Calculated properties

N on O's site in amorphous Ga-Zn oxide (Ga:Zn = 5:1), at an O site originally bonded to Ga at 1.81 Å, Ga at 1.84 Å, Zn at 2.08 Å | HISS (remark: a learned potential made the glass; not checked against measurements, and a related check on crystals missed; a single hole may be bound too weakly; one site in one model) | effective electron–electron correlation energy U: 0.60 eV
an interstitial O2 molecule in amorphous InGaZnO4 of low density (4.75 g/cm³), at a site beside a void where it rests at charge 0 as a triplet O2 molecule, with O bonded to no metal, and O bonded to Zn at 2.45 Å | hybrid DFT (HSE06) (remark: a learned potential made the glass; not checked against measurements, and a related check on crystals missed; one site in one model; includes a lasting rearrangement of the glass) | effective electron–electron correlation energy U: 0.61 eV
N dopant at the O site of amorphous In-Zn-O with cation ratio In:Zn = 1:2, 4-fold O site, pre-defect distances 1.96/2.03 Å to Zn and 2.06/2.46 Å to In | DFT (r2SCAN) (remark: a learned potential made the glass; not checked against measurements, and a related check on crystals missed; a single hole may be bound too weakly; one site in one model) | effective electron–electron correlation energy U: 0.16 eV
SiO2 on (111) silicon, Si dangling bond (backed by three Si, a centre of the Pb family) near the interface, 0.8 Å on the silicon side of interface no. 2 | hybrid DFT (HSE06) (remark: one site in one model; this method failed its lab check) | Hubbard U of the defect level, U_eff, with q = 0 as the middle charge state: 0.86 eV
a Ge dangling bond (backed by three Ge) near the interface of HfO2 on Ge(001), 0.4 Å into the Ge from interface 1, the upper (001) face of Ge against HfO2 | TASK (remark: one site in one model; a nearby site is lower; a lower state of another sort isn't counted; the same calculation in HSE06 failed its lab check on Si and SiC) | Hubbard U of the defect level, U_eff, with q = 0 as the middle charge state: 0.42 eV
V_O near the a-Al2O3/a-SiO2 interface, 4.4 Å deep in the a-Al2O3 layer measured from interface 1, bonded to 3 Al | HISS (remark: one site in one model; includes a wider rearrangement of the stack; not converged with the cell's size; a lower structure may be missing; the same calculation in HSE06 missed its lab check) | Hubbard U of the defect level, U_eff, with q = +1 as the middle charge state: -0.31 eV
N dopant at the O site of amorphous In-Ga-O with cation ratio In:Ga = 1:1, at an O site originally bonded to Ga at 1.82 Å, In at 2.03 Å, Ga at 2.11 Å | HISS (remark: a learned potential made the glass; not checked against measurements, and a related check on crystals missed; a single hole may be bound too weakly; one site in one model; includes a lasting rearrangement of the glass) | effective electron–electron correlation energy U: -0.16 eV
interstitial C near the interface of SiO2 on the polar faces of 4H-SiC, 0.9 Å into the amorphous SiO2 from interface 1, the Si face, (0001), of 4H-SiC against SiO2, bonded to 1 C + 1 O + 1 Si at charge +2, bonded to 1 C + 2 Si at charge -2 | hybrid DFT (HSE06) (remark: one site in one model; the defect moves or rebonds away from this site; this method missed its lab check) | Hubbard U of the defect level, U_eff, with q = +1 as the middle charge state: 0.62 eV | Hubbard U of the defect level, U_eff, with q = 0 as the middle charge state: 0.72 eV | Hubbard U of the defect level, U_eff, with q = -1 as the middle charge state: 0.78 eV
N_O in amorphous In-Ga-Zn-O (In:Ga:Zn = 3:2:1), 4-fold O site, pre-defect distances 1.85/1.97 Å to Ga and 2.25/2.63 Å to In | hybrid DFT (HSE06) (remark: a learned potential made the glass; not checked against measurements, and a related check on crystals missed; a single hole may be bound too weakly; one site in one model; includes a lasting rearrangement of the glass) | effective electron–electron correlation energy U: -0.03 eV
N_O in amorphous In-Ga-Zn-O (In:Ga:Zn = 2:1:3), O site with initial bond lengths O–In = 2.05, 2.28, 2.29 Å and O–Zn = 2.16 Å | HISS (remark: a learned potential made the glass; not checked against measurements, and a related check on crystals missed; a single hole may be bound too weakly; one site in one model) | effective electron–electron correlation energy U: -0.07 eV
O_i in a-In-Ga-Zn-O (In:Ga:Zn = 1:4:1), at a site where it rests at charge 0 as a peroxide ion, with O bonded to Ga at 2.03 Å, Ga at 2.10 Å, and O bonded to Zn at 2.03 Å, In at 2.17 Å, In at 2.25 Å | HISS (remark: a learned potential made the glass; not checked against measurements, and a related check on crystals missed; a single hole may be bound too weakly; one site in one model) | effective electron–electron correlation energy U: -0.74 eV
O vacancy near the SiO2/Si0.75Ge0.25(110) interface, with Si0.75Ge0.25 strained to Si, 5.5 Å deep in the a-SiO2 layer measured from interface 2, bonded to 2 Si | TASK (remark: one site in one model; not converged with the cell's size; the same calculation in HSE06 missed its lab check) | Hubbard U of the defect level, U_eff, with q = +1 as the middle charge state: -1.14 eV
near-interfacial H_i defect in an a-HfO2/a-InGaZn4O7 stack, 2.7 Å deep in the amorphous HfO2 measured from interface #1, number of bonds: 1 to O for charge +1 e, 1 to Ga and 1 to Zn for charge -1 e | TASK (remark: one site in one model; its depth differs with its charge; the same calculation in HSE06 missed its lab check) | Hubbard U of the defect level, U_eff, with q = 0 as the middle charge state: -4.70 eV
N_O in amorphous In-Ga-Zn-O (In:Ga:Zn = 5:1:3), O site with initial bond lengths O–In = 2.07, 2.23, 2.34 Å and O–Zn = 2.15 Å | HISS (remark: a learned potential made the glass; not checked against measurements, and a related check on crystals missed; a single hole may be bound too weakly; one site in one model; may include the glass's own relaxation) | effective electron–electron correlation energy U: 0.93 eV
N vacancy near the SiO2/GaN interface, polar faces of GaN, 1.3 Å into GaN from interface 1, Ga-face GaN (0001) / SiO2, 4-fold Ga coordination | hybrid DFT (HSE06) (remark: one site in one model; the defect moves or rebonds away from this site; includes a wider rearrangement of the stack; this method missed its lab check) | Hubbard U of the defect level, U_eff, with q = 0 as the middle charge state: 0.24 eV | Hubbard U of the defect level, U_eff, with q = -1 as the middle charge state: 1.31 eV | Hubbard U of the defect level, U_eff, with q = -2 as the middle charge state: -0.12 eV
N on O's site in amorphous In-Ga oxide (In:Ga = 3:1), at an O site originally bonded to Ga at 1.89 Å, Ga at 1.98 Å, In at 2.15 Å, In at 2.45 Å | HISS (remark: a learned potential made the glass; not checked against measurements, and a related check on crystals missed; a single hole may be bound too weakly; one site in one model) | effective electron–electron correlation energy U: -0.66 eV
O2 as a molecular interstitial in an amorphous oxide with cation composition In:Zn = 2:1, at a site beside a void where it rests at charge 0 as a triplet O2 molecule, with O bonded to Zn at 2.20 Å, and O bonded to Zn at 2.22 Å | DFT (r2SCAN) (remark: a learned potential made the glass; not checked against measurements, and a related check on crystals missed; one site in one model; includes a lasting rearrangement of the glass) | effective electron–electron correlation energy U: 0.08 eV
O-O dimer formed by self-trapped holes (peroxide, defect charge +2) in an amorphous oxide with cation ratio In:Ga:Zn = 3:1:2, in a few-Å radius around a VBM O site, initial first shell: 3 Zn at 1.93, 1.95, 2.12 Å and 1 In at 2.22 Å | DFT (r2SCAN) (remark: a learned potential made the glass; not checked against measurements, and a related check on crystals missed; a single hole may be bound too weakly; one site in one model; the holes would rather be in the valence band) | effective electron–electron correlation energy U: 0.24 eV
nitrogen substituting for oxygen in amorphous In2O3, on the site of a host O formerly bound to In (2.06 Å), In (2.13 Å), In (2.21 Å) and In (2.44 Å) | hybrid DFT (HSE06) (remark: a learned potential made the glass; not checked against measurements, and a related check on crystals missed; a single hole may be bound too weakly; one site in one model) | effective electron–electron correlation energy U: -0.64 eV
O-O dimer formed by self-trapped holes (peroxide, defect charge +2) in an amorphous oxide with cation ratio In:Ga:Zn = 1:1:2, in a few-Å radius around an O site at the VB edge, original nearest neighbors Ga 1.84 Å, Zn 1.91 Å, Zn 1.97 Å | hybrid DFT (HSE06) (remark: a learned potential made the glass; not checked against measurements, and a related check on crystals missed; a single hole may be bound too weakly; one site in one model) | effective electron–electron correlation energy U: -0.71 eV
near-interfacial H_i defect in an a-Hf0.5Zr0.5O2/a-SiO2 stack, 4.5 Å deep in the amorphous Hf0.5Zr0.5O2 measured from interface #1, number of bonds: 1 to O for charge +2 e, 1 to Hf and 1 to Zr for charge -2 e | HISS (remark: one site in one model; the H stays a proton, with its electrons on the stack's own atoms; its depth differs with its charge; the same calculation in HSE06 missed its lab check) | Hubbard U of the defect level, U_eff, with q = 0 as the middle charge state: -2.84 eV | Hubbard U of the defect level, U_eff, with q = -1 as the middle charge state: 2.67 eV
N_O in amorphous In-Ga-Zn-O (In:Ga:Zn = 2:2:1), oxygen site, original nearest neighbors: Ga 1.89 Å, In 2.08 Å, In 2.09 Å | DFT (r2SCAN) (remark: a learned potential made the glass; not checked against measurements, and a related check on crystals missed; a single hole may be bound too weakly; one site in one model) | effective electron–electron correlation energy U: -0.87 eV
interstitial H near the interface of GeO2 on Ge(001), 3.7 Å into the amorphous GeO2 from interface 1, bonded to 1 O at charge +1, bonded to 1 O at charge -1 | hybrid DFT (HSE06) (remark: one site in one model; the H stays a proton, with its electrons on the stack's own atoms; this method missed its lab check) | Hubbard U of the defect level, U_eff, with q = 0 as the middle charge state: 0.11 eV
nitrogen vacancy near the interface of silicon (001) with Si2N2O, d = 0.4 Å into Si from interface 2, 3 bonded Si neighbours | hybrid DFT (HSE06) (remark: one site in one model; the carrier is trapped on other atoms nearby; this method missed its lab check) | Hubbard U of the defect level, U_eff, with q = +2 as the middle charge state: 0.21 eV | Hubbard U of the defect level, U_eff, with q = +1 as the middle charge state: 1.79 eV